Simulation summary

At the a calculation of masses (PBEsol's bands fitted to HSE06's, with spin-orbit coupling) level, Tl2BaS2 (thallium barium sulfide) (#166) (carriers: holes) shows an average hole effective mass (HSE06) of 0.42 mₑ, a mh* in the lightest direction (HSE06) of 0.30 mₑ, a HSE06 hole effective mass along the heaviest direction of 0.51 mₑ, a m*_DOS,h (HSE06) of 0.40 mₑ, an assured HSE06 hole DOS effective mass of 0.40 mₑ and a valence-band Nv*K* at the HSE06 level of 0.90.
According to a calculation of masses (PBEsol's bands fitted to HSE06's, with spin-orbit coupling), LiAsTe2 (#166) (carriers: holes) has an average hole effective mass (HSE06) of 0.40 mₑ, a mh* in the lightest direction (HSE06) of 0.31 mₑ, a HSE06 hole effective mass along the heaviest direction of 0.88 mₑ, a m*_DOS,h (HSE06) of 2.39 mₑ, an assured HSE06 hole DOS effective mass of 1.69 mₑ and a valence-band Nv*K* at the HSE06 level of 14.8.